First-principles data

- LiCaTa$_2$O$_6$F (space group Imma): DFT-r2SCAN calculated VBM–CBM gap 4.26 eV
- HgTeO$_4$ (space group P2/c): HSEsol calculated VBM–CBM gap 2.63 eV
- spinel CdAl2O4 (space group Fd-3m): r2SCAN0 calculated VBM–CBM gap 5.72 eV
- Cu3VSe4 (space group P-43m): DD-r2SCANH with spin-orbit coupling calculated VBM–CBM gap 1.73 eV
- Ga$_2$C$_4$As$_2$N$_2$H$_{16}$S$_7$ (space group C2/c): DFT-HSE06 calculated VBM–CBM gap 3.78 eV
- Mg$_2$Cd$_3$TeS$_4$ (space group I-4m2): DFT-HSE06 calculated VBM–CBM gap 1.77 eV
- Ti$_4$Ni$_2$As$_3$ (space group Amm2): r2SCAN+rVV10 calculated VBM–CBM gap 0.00 eV
- ZrMoN$_2$ (space group Pnma): DFT-r2SCAN calculated VBM–CBM gap 0.00 eV
- scheelite-type CaZnF$_4$: DFT-HSE06 calculated VBM–CBM gap 7.84 eV
- Rb$_3$Ag$_2$F$_6$ (space group C2/c): DFT-HSE06 calculated VBM–CBM gap 2.50 eV
- Na4CdO3 (space group Cc): DFT-r2SCAN calculated VBM–CBM gap 1.45 eV
- SrGe$_4$O$_9$ (space group C2): DFT-r2SCAN calculated VBM–CBM gap 3.85 eV
- RuC$_4$O$_4$ (ruthenium tetracarbonyl) (space group Ibam): DD-RSH-CAM with spin-orbit coupling calculated VBM–CBM gap 4.31 eV
- Ba2(CN2)F2 (space group P-3m1): DFT-HSE06 calculated VBM–CBM gap 4.70 eV
- kesterite Ag₂ZnGeS₄ (space group I4̄): an optimally tuned hybrid with spin-orbit coupling calculated VBM–CBM gap 2.50 eV; vs experiment: Ag2ZnGeS4 (tetragonal, I-42m): band gap 2.5 eV
- CuGeAsSe (space group Pca2$_1$): DFT-HSE06 calculated VBM–CBM gap 0.74 eV